Computed values

When tetragonal Hf2Ru5B2Sb (space group P4/mbm) is calculated with DFT (r2SCAN), the formation energy is -0.68 eV/atom.
We ran DFT (r2SCAN) on tetragonal Ca5Ag2Cd (space group I4/mcm) and found that its electrons per atom (filled shells, Ag 4d) is 9.9, its band centre from the Fermi level (filled shells, Ag 4d) is -5.16 eV, its electrons per atom (filled shells, Cd 4d) is 10 and its band centre from the Fermi level (filled shells, Cd 4d) is -8.84 eV.
When C12H10Cl2HgN4 (space group P-1) is calculated with r²SCAN+rVV10, the bulk over shear modulus is 2.69, the longitudinal sound speed is 2.98 km/s, the transverse sound speed is 1.49 km/s, the mean sound speed is 1.67 km/s, the Debye temperature is 221 K and the minimum lattice thermal conductivity is 0.66 W/(m K).
When orthorhombic Sr2GeO4 (space group Ama2) is calculated with DFT (r2SCAN), the mean Bader charge (Sr) is 1.63 e, the mean Bader charge (Ge) is 2.36 e and the mean Bader charge (O) is -1.40 e.
When orthorhombic Rb2CuZnF6 (space group Pmmm) is calculated with r²SCAN+U, the mean Bader basin volume (Rb) is 21.3 Å³, the mean Bader basin volume (Cu) is 8.9 Å³, the mean Bader basin volume (Zn) is 8.4 Å³ and the mean Bader basin volume (F) is 13.0 Å³.
We ran DFT (r2SCAN) on orthorhombic VAlB4 (space group Immm) and found that its mean spins with what they induce (V) is 0.89 μB.
When rhombohedral Cs2NaAl3F12 (space group R-3m) is calculated with DFT (r2SCAN), the distance to the next valence band is 0.00 eV.
We ran DFT (r2SCAN) on tetragonal Sr5Cu3 (space group I4/mcm) and found that its unscreened plasma energy of free electrons is 2.12 eV, its least unscreened plasma energy over polarisations is 2.07 eV, its lowest plasmon is 6.36 eV, its plasmonic quality −ε1/ε2 at 633 nm is 1.0, its sunlight absorbed by an opaque piece is 35 % and its daylight through a 10 nm film is 48 %.